First-principles data

Compound	Space group	Method	Computed smallest direct gap [eV]
Rb3Al4SbBr12	I23	hybrid DFT (HSE06)	4.66